First-principles data

Task: estimate the rev-vdW-DF2 result for acac* + NH₃* → Hacac* + NH₂* on Mo(321) (Hacac: acetylacetone (enol), acac: acetylacetonate).
Answer: length of the breaking N-H bond in the transition state 1.39 Å, r(O···H) of the newly forming bond in the transition structure 1.21 Å, ν_imag of the transition state (magnitude, slab frozen) 1189 1/cm, net QTAIM charge on the adsorbate in the transition state -1.77 e and ZPE(TS) − ZPE(reactant state) -0.12 eV